DFT results

Within r²SCAN, Ga3Ni5Si2 [No. 63] is found to have a plasma frequency of 4.64 eV, a rms Fermi velocity of 5.42 ×10⁵ m/s, a resistivity times mean free path of 13.3 ×10⁻¹⁶ Ω m², a lowest plasma frequency of 3.43 eV, a highest plasma frequency of 6.22 eV and a resistivity times mean free path along best axis of 8.40 ×10⁻¹⁶ Ω m².

Within r²SCAN, GaRhCoMn [No. 216] is found to have an electrons per atom (filled shells, Mn 3d) of 5.6, a band centre from the Fermi level (filled shells, Mn 3d) of -2.60 eV, an electrons per atom (filled shells, Co 3d) of 7.9, a band centre from the Fermi level (filled shells, Co 3d) of -1.85 eV, an electrons per atom (filled shells, Rh 4d) of 8.4 and a band centre from the Fermi level (filled shells, Rh 4d) of -2.96 eV.

Zr2PdGa [P4/mmm] was studied in r²SCAN, where its plasma frequency equals 5.43 eV, its rms Fermi velocity equals 4.85 ×10⁵ m/s, its resistivity times mean free path equals 8.50 ×10⁻¹⁶ Ω m², its lowest plasma frequency equals 4.34 eV, its highest plasma frequency equals 5.90 eV and its resistivity times mean free path along best axis equals 7.07 ×10⁻¹⁶ Ω m².

Within r2SCAN+rVV10, YbCaSbI [No. 160] is found to have an absorption of a small sphere in water (400 to 700 nm) of 7.5 μm²/μm³ and an absorption of a small sphere in water (700 to 1350 nm) of 2.7 μm²/μm³.

Bi3O7P [No. 12] was studied in r²SCAN, where its electrons per atom (filled shells, O 2p) equals 5.0 and its band centre from the valence band top (filled shells, O 2p) equals -2.86 eV.

Y2SiBr2 [No. 164] was studied in r2SCAN+rVV10, where its mean electron mass equals 0.30 m_e.

Within r2SCAN+rVV10, C11H8Br2 [No. 4] is found to have an electron density of states mass of 3.5 m_e, an effective density of conduction states at 300 K of 1.7e+20 per cm³, a distance to the next conduction band of 0.00 eV, a hole mass of 5.0 m_e, a hole density of states mass of 6.2 m_e and an effective density of valence states at 300 K of 3.9e+20 per cm³.

Ba3SbO [No. 221] was studied in r2SCAN+rVV10, where its elastic constant (C11) equals 85.1 GPa, its elastic constant (C12) equals 27.2 GPa and its elastic constant (C44) equals 24.2 GPa.